DFT results

r2SCAN+rVV10 run on a shorted capacitor of wurtzite GaN (0001) between Si-ended CoSi2(111) electrodes, 8 cation planes thick, fluorite-type CoSi2 strained to fit the film, abrupt single-domain model, at the interface that the polarization points away from (remark: not checked against measurements; an electrode reconstructed) finished: areal number density of film Ga to electrode Si contacts = 2.9 per nm², minimum Ga(film)–Si(electrode) interatomic distance d_min = 2.77 angstrom, average Ga(film)–Si(electrode) contact distance = 2.77 angstrom